Formula & System & Method & Remark & Result \\
\hline
amorphous 3:2:1 indium-gallium-zinc oxide & O atom (bonded to 3 In and 1 Ga; 2.73 Å from the defect) at an O vacancy holding two H (charge 0; as two H on metals; the missing O was bonded to 2 In and 1 Ga; nearest metals Ga at 2.0 Å, In at 2.0 Å, In at 2.2 Å, Ga at 3.2 Å and Ga at 3.4 Å) & r2SCAN meta-GGA & such values missed their lab check; a learned potential made the glass & C_Q(¹⁷O) 2.65 MHz; asymmetry parameter of the nuclear quadrupole interaction 0.64 \\
amorphous 1:1:2 indium-gallium-zinc oxide & O atom (bonded to 2 In and 2 Zn; 3.87 Å from the defect) at interstitial H (charge +1; as a hydroxyl; nearest metals Ga at 2.4 Å, Zn at 2.5 Å, Ga at 2.7 Å, Zn at 2.8 Å and In at 2.9 Å) & r2SCAN meta-GGA & such values missed their lab check; a learned potential made the glass & C_Q(¹⁷O) 1.76 MHz; asymmetry parameter of the nuclear quadrupole interaction 0.50 \\
amorphous 2:1:2 indium-gallium-zinc oxide & O atom (bonded to 1 In, 1 Ga and 1 Zn at 1.80 to 2.10 Å), defect-free quenched configuration #6 & r2SCAN meta-GGA & such values missed their lab check; a learned potential made the glass & C_Q(¹⁷O) 4.67 MHz; asymmetry parameter of the nuclear quadrupole interaction 0.57 \\
amorphous Ga-Zn oxide (Ga:Zn = 5:1) & O atom (bonded to 2 Ga at 1.83 to 1.84 Å), defect-free, quenched sample 3 & HSE06 on r²SCAN geometries & such values missed their lab check; a learned potential made the glass & C_Q(¹⁷O) 4.46 MHz \\
amorphous In-Ga-Zn oxide (In:Ga:Zn = 1:4:1) & O atom (bonded to 1 In and 2 Ga at 1.83 to 2.35 Å), defect-free, quenched sample 5 & HSE06 on r²SCAN geometries & such values missed their lab check; a learned potential made the glass; the sign means little, as η is near 1 & C_Q(¹⁷O) -4.63 MHz \\
amorphous InGaZnO4 & O atom (neighbours Ga at 1.86 Å (which has 5 O), Ga at 2.01 Å (5 O), In at 2.11 Å (5 O); H at 2.21 Å; 2.21 Å from the defect) at an O vacancy with one H 2.6 Å away (charge -1; as H on metal; the missing O was bonded to 1 In, 1 Ga and 1 Zn; the metals nearest to the vacant site are In at 1.5 Å, Ga at 1.6 Å, Ga at 2.6 Å, Ga at 3.5 Å and Ga at 3.6 Å) & r2SCAN meta-GGA & such values missed their lab check; a learned potential made the glass; the structure isn't a minimum in HSE06; metals trap two of the electrons, and in HSE06 such forms are almost never as stable as charge +1; the sign means little, as η is near 1 & C_Q(¹⁷O) -2.85 MHz; asymmetry parameter of the nuclear quadrupole interaction 0.94 \\
a-Ga-Zn-O (cation ratio Ga:Zn = 1:1) & O atom (bonded to 2 Ga and 1 Zn; 2.96 Å from the defect) at an O vacancy with one H 2.2 Å away (charge -1; as H on metal; the missing O was bonded to 1 Ga and 3 Zn; the metals nearest to the vacant site are Ga at 1.5 Å, Zn at 1.7 Å, Zn at 1.8 Å, Zn at 2.0 Å and Ga at 3.3 Å) & LAK on r²SCAN geometries & such values missed their lab check; a learned potential made the glass; metals trap two of the electrons; the sign means little, as η is near 1 & C_Q(¹⁷O) 4.57 MHz \\
a-In-Zn-O (cation ratio In:Zn = 1:2) & O atom (bonded to 3 Zn at 1.91 to 2.00 Å), defect-free quenched configuration #4 & r2SCAN meta-GGA & such values missed their lab check; a learned potential made the glass & C_Q(¹⁷O) 1.96 MHz; asymmetry parameter of the nuclear quadrupole interaction 0.43 \\
amorphous Ga2O3 & O atom (bonded to 3 Ga; 2.93 Å from the defect) at an O vacancy holding two H (charge 0; as two H on metals; the missing O was bonded to 3 Ga; nearest metals Ga at 1.9 Å, Ga at 2.2 Å, Ga at 2.6 Å, Ga at 2.7 Å and Ga at 2.9 Å) & HSE06 on r²SCAN geometries & such values missed their lab check; a learned potential made the glass & C_Q(¹⁷O) 5.19 MHz \\
a-In-Zn-O (cation ratio In:Zn = 1:5) & O atom (bonded to 2 In and 2 Zn; 3.16 Å from the defect) at interstitial H (charge -1; as H on metal; nearest metals Zn at 1.7 Å, Zn at 1.7 Å, Zn at 2.9 Å, Zn at 3.1 Å and Zn at 3.2 Å) & LAK on r²SCAN geometries & such values missed their lab check; a learned potential made the glass; usually not the lowest form at this charge; the sign means little, as η is near 1 & C_Q(¹⁷O) 2.49 MHz \\
a-In-Ga-O (cation ratio In:Ga = 1:5) & O atom (bonded to 1 In and 2 Ga; 2.85 Å from the defect) at interstitial H (charge -1; as H on metal; nearest metals Ga at 1.6 Å, Ga at 2.9 Å, In at 3.4 Å, In at 3.4 Å and Ga at 3.5 Å) & HSE06 on r²SCAN geometries & such values missed their lab check; a learned potential made the glass; usually not the lowest form at this charge & C_Q(¹⁷O) 5.65 MHz \\
a-In-Ga-O (cation ratio In:Ga = 1:1) & O atom (bonded to 2 In and 1 Ga; 2.86 Å from the defect) at an O vacancy holding one H (charge +1; as H on metal; the missing O was bonded to 2 In and 2 Ga; nearest metals Ga at 2.1 Å, In at 2.2 Å, Ga at 2.4 Å, In at 2.9 Å and In at 3.4 Å) & LAK on r²SCAN geometries & such values missed their lab check; a learned potential made the glass; the structure isn't a minimum in HSE06; the sign means little, as η is near 1 & C_Q(¹⁷O) 5.06 MHz \\
a-Ga-Zn-O (cation ratio Ga:Zn = 1:2) & O atom (bonded to 1 Ga and 2 Zn; 2.85 Å from the defect) at interstitial H (charge -1; as H on metal; nearest metals Ga at 1.6 Å, Ga at 2.4 Å, Zn at 3.0 Å, Zn at 3.2 Å and Zn at 3.3 Å) & r2SCAN meta-GGA & such values missed their lab check; a learned potential made the glass; usually not the lowest form at this charge; includes a lasting rearrangement of the glass; the sign means little, as η is near 1 & C_Q(¹⁷O) 4.80 MHz; asymmetry parameter of the nuclear quadrupole interaction 0.97 \\
amorphous 2:1:3 indium-gallium-zinc oxide & O atom (bonded to 1 In and 2 Ga; 2.65 Å from the defect) at an O vacancy holding two H (charge +2; as one H on metal and a hydroxyl; the missing O was bonded to 1 Ga and 3 Zn; nearest metals Zn at 1.9 Å, Zn at 2.0 Å, Zn at 2.3 Å, Ga at 3.1 Å and Zn at 3.4 Å) & HSE06 on r²SCAN geometries & such values missed their lab check; a learned potential made the glass & C_Q(¹⁷O) 5.46 MHz \\
a-In-Ga-O (cation ratio In:Ga = 2:1) & O atom (bonded to 2 In and 2 Ga; 3.91 Å from the defect) at an O vacancy holding two H (charge +2; as one H on metal and a hydroxyl; the missing O was bonded to 4 In; nearest metals In at 2.1 Å, In at 2.2 Å, In at 2.5 Å, In at 2.6 Å and Ga at 3.6 Å) & LAK on r²SCAN geometries & such values missed their lab check; a learned potential made the glass & C_Q(¹⁷O) -2.68 MHz \\
a-In-Ga-O (cation ratio In:Ga = 1:2) & O atom (bonded to 1 In and 3 Ga; 3.38 Å from the defect) at an O vacancy (charge +2; the missing O was bonded to 2 In and 2 Ga; nearest metals In at 2.0 Å, Ga at 2.3 Å, Ga at 2.4 Å, In at 2.5 Å and In at 3.5 Å) & r2SCAN meta-GGA & such values missed their lab check; a learned potential made the glass & C_Q(¹⁷O) 1.57 MHz; asymmetry parameter of the nuclear quadrupole interaction 0.37 \\
amorphous 2:1:1 indium-gallium-zinc oxide & O atom (bonded to 3 In and 1 Ga at 2.05 to 2.23 Å), defect-free quenched configuration #8 & HSE06 on r²SCAN geometries & such values missed their lab check; a learned potential made the glass & C_Q(¹⁷O) 3.22 MHz \\
a-In2O3 & O atom (bonded to 3 In at 2.12 to 2.17 Å), defect-free quenched configuration #6 & HSE06 on r²SCAN geometries & such values missed their lab check; a learned potential made the glass & C_Q(¹⁷O) 5.12 MHz \\
amorphous Ga-Zn oxide (Ga:Zn = 2:1) & O atom (bonded to 3 Ga; 3.11 Å from the defect) at an O vacancy (charge +2; the missing O was bonded to 2 Ga and 1 Zn; nearest metals Zn at 2.4 Å, Ga at 2.5 Å, Ga at 2.8 Å, Ga at 2.9 Å and Zn at 3.3 Å) & r2SCAN meta-GGA & such values missed their lab check; a learned potential made the glass; the sign means little, as η is near 1 & C_Q(¹⁷O) 4.15 MHz; asymmetry parameter of the nuclear quadrupole interaction 0.94 \\
amorphous In-Ga-Zn oxide (In:Ga:Zn = 1:3:6) & O atom (bonded to 1 In and 2 Ga; 3.20 Å from the defect) at an O vacancy (charge 0; the missing O was bonded to 1 Ga and 3 Zn; nearest metals Ga at 1.6 Å, Zn at 1.7 Å, Zn at 1.8 Å, Zn at 2.7 Å and Zn at 3.0 Å) & LAK on r²SCAN geometries & such values missed their lab check; a learned potential made the glass & C_Q(¹⁷O) 4.69 MHz \\
a-In-Zn-O (cation ratio In:Zn = 2:1) & O atom (bonded to 3 In and 1 Zn at 2.05 to 2.36 Å), defect-free quenched configuration #5 & r2SCAN meta-GGA & such values missed their lab check; a learned potential made the glass & C_Q(¹⁷O) -2.21 MHz; asymmetry parameter of the nuclear quadrupole interaction 0.64 \\
a-In-Zn-O (cation ratio In:Zn = 5:1) & O atom (bonded to 4 In; 3.07 Å from the defect) at an O vacancy holding one H (charge -1; as H on metal; the missing O was bonded to 4 In; nearest metals In at 1.7 Å, In at 2.4 Å, In at 2.4 Å, In at 2.8 Å and Zn at 3.4 Å) & HSE06 on r²SCAN geometries & such values missed their lab check; a learned potential made the glass; metals trap two of the electrons, and in HSE06 such forms are almost never as stable as charge +1 & C_Q(¹⁷O) 3.16 MHz \\
amorphous 1:3:2 indium-gallium-zinc oxide & O atom (bonded to 1 In, 1 Ga and 1 Zn; to 1 In, 1 Ga and 2 Zn without the defect; 2.56 Å from the defect) at an O vacancy with one H 2.5 Å away (charge -1; as H on metal; the missing O was bonded to 2 In, 1 Ga and 1 Zn; the metals nearest to the vacant site are In at 1.8 Å, In at 1.9 Å, Ga at 2.3 Å, Zn at 2.5 Å and Zn at 3.7 Å) & r2SCAN meta-GGA & such values missed their lab check; a learned potential made the glass; metals trap two of the electrons, and in HSE06 such forms are almost never as stable as charge +1 & C_Q(¹⁷O) 3.69 MHz; asymmetry parameter of the nuclear quadrupole interaction 0.53 \\
a-Ga-Zn-O (cation ratio Ga:Zn = 1:5) & O atom (bonded to 4 Zn; to 5 Zn without the defect; 3.37 Å from the defect) at interstitial H (charge +1; as a hydroxyl; nearest metals Ga at 2.4 Å, Zn at 2.4 Å, Zn at 2.5 Å, Ga at 2.6 Å and Zn at 2.7 Å) & LAK on r²SCAN geometries & such values missed their lab check; a learned potential made the glass & C_Q(¹⁷O) -2.29 MHz \\